r²SCAN+rVV10 gives zinc blende GaN with La on 33.3% of the cation sites (stress-free, one quasi-random Ga32La16N48 cell) a Ga effective coordination number of 3.9, a mean bond length of gallium atoms of 1.978 angstrom, a La effective coordination number of 4.0, a mean bond length of lanthanum atoms of 2.375 angstrom, a N effective coordination number of 3.2 and a mean bond length of nitrogen atoms of 2.016 angstrom.
r2SCAN meta-GGA predicts that O at the Σ27(115)[1$\bar{1}$0] STGB in fcc Cu (one solute atom per 1.00 nm²) (remark: only its sign was checked against measurements) has a Rice-Wang change in work of separation per solute atom, solute left in its as-cleaved position (negative if embrittling) of -1.22 eV and a change in work of separation per area, solute retained at the site exposed by cleavage of -0.20 J/m².
transition-state theory on rev-vdW-DF2//r²SCAN+rVV10 predicts that the reaction SiH3Cl(g) → SiH2Cl* + H* (dissociative adsorption) at the two atoms of one dimer (bare Si and bare Si) on otherwise hydrogen-terminated Si(001) 2x1 surface (2.36 nm² cell) (remark: r2SCAN+rVV10 missed its lab check on barriers) has a log10 of the reaction rate per free site in s⁻¹ from the gas at 1 Torr and 400 °C of 3.1, a log10 of the reaction rate per free site in s⁻¹ from the gas at 1 Torr and 600 °C of 2.8, a log10 of the reaction rate per free site in s⁻¹ from the gas at 1 Torr and 800 °C of 2.7, a log10 of the reaction rate per free site in s⁻¹ from the gas at 1 Torr and 1000 °C of 2.6, a log10 k$_{ads}$→TS (k in s⁻¹) at 400 °C of 11.4 and a log10 k$_{ads}$→TS (k in s⁻¹) at 600 °C of 11.5.
HSE06 on r²SCAN geometries predicts that an O atom (bonded to 3 In and 1 Zn at 1.99 to 2.20 Å) in amorphous 5:1:6 indium-gallium-zinc oxide (defect-free, quenched sample 3) (remark: such values missed their lab check; a learned potential made the glass; the sign means little, as η is near 1) has a ¹⁷O quadrupolar coupling constant C_Q of 1.87 MHz.